First-principles data

formula & system & method & remark & Arrhenius activation energy of the reaction from the adsorbed state (250 °C) [eV] & log10 of the prefactor of the reaction from the adsorbed state in s⁻¹ (250 °C) & log10 of the rate constant of the reaction from the adsorbed state in s⁻¹ (250 °C) & log10 of the reverse rate constant in s⁻¹ (250 °C) & log10 of the reaction probability per collision (250 °C) \\
\hline
amorphous SiO2 with 4.1 OH per nm² & reaction [C6H14Si]H* + RuO4 → [C6H14Si]ORuO2(OH)* at a full inhibitor layer of butyl(dimethylamino)dimethylsilane (bound by SiMe2(nBu)(NMe2) + H* → SiC6H15* + C2H7N; 2.1 per nm²), less one molecule per cell,, 1.45 nm² cell, gas at 10 Pa & transition-state theory on r2SCAN+rVV10 & not checked against measurements; one patch of a glass that a learned potential made; the slab has a lower form; with estimated vibrations & 1.02 & 12.1 & 2.2 & -2.3 & -9.0 \\